{"formula": "ferroelectric orthorhombic HfO₂", "case": "oxygen self-interstitial complexed with the oxygen self-interstitial (Oᵢ–Oᵢ), charge -1, spin 1/2, about C1 symmetry, nucleus: O with 1 O at 1.43 Å and 3 Hf at 2.08 to 2.69 Å, part of the defect, 3.0 Å from the atom with the most spin", "xc": "r²SCAN on HSE06 geometries", "remark": "this charge is never the stable one; the electron may be partly the host's own", "¹⁷O quadrupolar coupling constant CQ [MHz]": -17.4, "integrated spin magnetization in the atom's Voronoi volume [electrons]": 0.000}